Calculations on a bilayer of α-In2Se3 (fourfold side down) on α-In2Se3 (fourfold side up) midway between AcBbA BcCaB and AcBbA CaAbC stacking (stacking order: bottom → top, anions: uppercase, applied field: D/ε0 out of plane, positive direction: up, geometry: fixed) with DFT (LDA) (remark: not checked against measurements) yield an energy relative to AcBbA BcCaB stacking at -2 V/nm of 21.61 meV per unit cell, an energy relative to AcBbA BcCaB stacking at -1 V/nm of 21.58 meV per unit cell, an energy relative to AcBbA BcCaB stacking at -0.4 V/nm of 21.54 meV per unit cell, an energy relative to AcBbA BcCaB stacking at 0 V/nm of 21.50 meV per unit cell, an energy relative to AcBbA BcCaB stacking at 0.4 V/nm of 21.45 meV per unit cell and an energy relative to AcBbA BcCaB stacking at 1 V/nm of 21.37 meV per unit cell.